(110) FeCo3 surface (Pmmm, #47), slab thickness = 6.0 Å; DFT-PBE; magnetization M 1.9 μB/atom